Simulation summary

formula, symmetry, case, method, remark, result
BaNi(SO₄)₂, "C2/m, #12", -, r2SCAN+U, -, mean phonon frequency (Ba) 90 cm-1; mean phonon frequency (Ni) 216 cm-1; mean phonon frequency (S) 690 cm-1; mean phonon frequency (O) 512 cm-1
C₆H₄Cu₂N₄S₂, "P2₁/c, #14", conduction electrons, r2SCAN + SOC, "The undoped crystal's own electrons and holes change the coefficient by 10 μV/K or more up to 10¹⁹ per cm³ at 900 K, and the second set's often at heavier doping and lower temperature too. Those values, of which some even have their sign reversed, hang on the gap, and on giving electrons and holes the same relaxation time. r2SCAN usually makes a gap too narrow. HSE06 gives these bands a gap of 2.05 eV; The electrons are so heavy that they may hop rather than move in bands, which the calculation assumes", Seebeck coefficient at 900 K (doping 1e+18 per cm³) 268 μV/K; Seebeck coefficient at 900 K (doping 1e+19 per cm³) -446 μV/K; Seebeck coefficient at 900 K (doping 1e+20 per cm³) -370 μV/K; Seebeck coefficient at 900 K (doping 1e+21 per cm³) -165 μV/K